Q: What does PBEsol on HSE06 geometries give for a Mo substitutional on In in bixbyite In2O3 (charge +2, spin 1/2, on the In site with 6 O at a mean 2.19 Å, about C2 symmetry, nucleus: In with 6 O at 2.17 to 2.22 Å, 5.12 Å from the atom with the most spin) (remark: the isotropic part lacks core polarization)?
A: The isotropic ¹¹⁵In hyperfine coupling a is 56.7 MHz and the axial ¹¹⁵In hyperfine coupling b (A∥ = a + 2b) is 0.18 MHz.